Computed values

Co$_{4}$CuAl$_{5}$ (P4/mmm) | r²SCAN | density of states N(E) averaged over approximately E$_{F}$ ± 0.4 eV: 0.384 states/eV per atom
Sc$_{3}$Ag$_{2}$RhGe$_{3}$ (Amm2) | r²SCAN | mass per unit volume: 6.985 g/cm3 | avg. NN distance r$_{NN}$: 2.632 Å | a-axis lattice constant: 3.962 Å | b: 12.01 Å | unit cell dimension c: 6.708 Å | mean interatomic distance between rhodium and its 12 nearest neighbouring atoms: 2.882 Å
In6PSb5 (C2) | MS-PBEl (remark: doubtful: it includes the strain energy of another functional's geometry) | formation enthalpy: -0.12 eV/atom
TiAu$_{2}$Al (110) surface (Fm-3m), film 6.8 angstroms in thickness | r²SCAN | avg. NN distance r$_{NN}$: 2.731 Å | slab thickness d between the centres of the outermost atoms: 4.492 Å | shortest interatomic distance: 2.712 Å
MnNi3S4 (P-43m), Ag substituting for Mn, 1 in 4 | DFT-LDA | density of states N(E) averaged over approximately E$_{F}$ ± 0.4 eV: 0.798 states/eV per atom | spin polarization near E$_{F}$: 0.39 % | total spin magnetic moment of the cell: 1.407 Bohr magnetons | maximum local spin moment: 0.127 Bohr magnetons
MgLaNi$_{2}$Si$_{2}$ (11-20) surface (P-3m1), film 4.1 angstroms in thickness | PBEsol+DMFT | largest local d moment surviving at long times in the paramagnet: 0.067 Bohr magnetons | largest instantaneous d-shell magnetic moment: 0.948 Bohr magnetons | quasiparticle mass enhancement factor m*/m$_{b}$: 1.117
KNbO3 (Amm2), Bi substituting for Nb, 1 in 6 | GGA-PBEsol (remark: doubtful: the cell isn't fully relaxed) | computed max. energy gap near E$_{F}$: 1.393 eV | computed E$_{LUMO}$ − E$_{HOMO}$: 1.393 eV
rock salt PuTe (110) surface, film 4.3 angstroms in thickness | PBEsol+SOC | electron work function: 3.32 eV
HfTaSe$_{2}$Te$_{2}$ (C2/m), two-dimensional structure, 1L nanosheet | MS-B86bl (remark: doubtful: it includes the strain energy of another functional's geometry) | formation enthalpy: -0.78 eV/atom
Mg$_{2}$MnCl$_{6}$ (C2/m) | r2SCAN+rVV10 | formation enthalpy: -2.05 eV/atom
Zn$_{6}$Se$_{4}$TeS (C222) | GGA-PBEsol | mean interatomic distance between sulfur and its 4 nearest neighbouring atoms: 2.347 Å
Ba$_{2}$CP$_{2}$Br$_{2}$ (C2/m) | GLLB-SC (remark: doubtful) | electron effective mass m*: 5.56 mₑ
LiGaSi2O6 (C2/c) | GGA-PBEsol | formation enthalpy: -2.55 eV/atom
V$_{2}$MoCr (P4/mmm) | GGA-PBEsol | volume per atom: 13.0 Å³ per atom
Hf$_{6}$CoPd$_{2}$ (010) surface (Amm2), film 6.9 angstroms in thickness | r²SCAN | density of states N(E) averaged over approximately E$_{F}$ ± 0.2 eV: 1.045 states/eV per atom
CaIr$_{2}$Zn$_{4}$ (I4/mmm), neutral Ca vacancy defect (Vac$_\text{Ca}$), 28-atom supercell, referenced to the pure elements | PET-OMAD-S (machine-learned potential) | formation energy E$_{f}$: 1.17 eV